Q: What does AFQMC on cohesion (with the RPA's size correction) give for PbF₂ (Fm3̄m)?
A: The cohesive energy by AFQMC is 4.181 eV per atom and the share of the cohesive energy that comes from correlation is 40 %.
In experiments on PbF2 (phase not stated), the cohesive energy is 3.51 eV per atom (heats of formation).

Q: What does r2SCAN+U give for Fe₉O₁₀ (P1̄)?
A: The volume is 10.4 Å³/atom.

Task: estimate the r2SCAN+DMFT at 600 K result for VCa₂O₃ (Immm) (double counting: following, bands: r2scan, kelvin: 600).
Answer: share of one kind of magnetic ion in the states at the poorer edge of the gap by DMFT 0.00 %

Q: What does diffusion Monte Carlo on cohesion (with LDA's fixed nodes) give for PKU-5 (Al4B6O15)?
A: The cohesive energy by diffusion Monte Carlo is 6.63 eV per atom.

Q: What does DFT-r2SCAN give for the (101̄2) surface plane of Co₇Y₂B₃ (P6/mmm)?
A: The surface energy is 2.27 J/m2.

Task: estimate the DFT-r2SCAN result for Al₄Fe₃Mn (P4/mmm).
Answer: largest atomic moment 2.98 μB, magnetisation 0.06 T, size of the spin polarisation at Fermi level 14 % and lead of parallel spins over the best other order -78 meV per magnetic atom

Task: estimate the r2SCAN+rVV10 result for SnP₂Se₆ (R3).
Answer: formation energy -0.23 eV/atom

Q: What does r2SCAN+rVV10 give for SbS₂H (Pnma)?
A: The formation energy is -0.28 eV/atom.

Q: What does DFT-r2SCAN give for CuCo₂Fe₈ (C2/m)?
A: The density is 8.16 g/cm³, the energy above competing phases is 72 meV/atom, the cohesive energy is 4.63 eV/atom and the states at Fermi level is 0.53 per eV per atom.

Q: What does r2SCAN+rVV10 give for HfSb₂ (Immm) (no spin)?
A: The formation energy is -0.40 eV/atom.

Task: estimate the DFT-HSE06 result for MoVCrO₇ (P1̄).
Answer: formation energy -2.21 eV/atom

Q: What does DFT-r2SCAN give for A-site-ordered perovskite Fe₄Cu₃EuO₁₂?
A: The density is 6.46 g/cm³, the energy above competing phases is -10 meV/atom, the cohesive energy is 4.84 eV/atom and the states at Fermi level is 0.32 per eV per atom.